compound; space group; case; method; result
trigonal Au1 Ga1 Se2; P3m1, no. 156; -; PBE; "electronic density of states near the Fermi level (within about 0.2 eV) 0.287 states/eV per atom; avg. Fermi velocity vF 2.992 10⁵ m/s"
BiSb3SeTe5; Imm2; +1.5% biaxial strain in the (001) plane, other dimensions held; PBEsol; "electronic density of states near the Fermi level (within about 0.2 eV) 0.585 states/eV per atom; strain energy 4.837 meV atom⁻¹; mean in-plane normal stress in the tension-positive convention 1.637 GPa"